ordered ZnS0.75Te0.25 in R3m, rhombohedral, ε_[0001] = -1.5%, uniaxial / DFT (PBEsol) (remark: without LO-TO splitting) / ω_max(Γ): 339 1/cm
Cd5SeTe4 in Imm2 / PET-OMat-S (machine-learned potential) (remark: without LO-TO splitting) / ω_max(Γ): 167 1/cm
Sn2Pb3S2Te3 in Cm, monoclinic / DFT (PBEsol) (remark: without LO-TO splitting) / ω_max(Γ): 203 1/cm
ordered In1.5Al0.5S3 in R3, rhombohedral / MACE-MPA-0 (machine-learned potential) (remark: without LO-TO splitting) / ω_max(Γ): 322 1/cm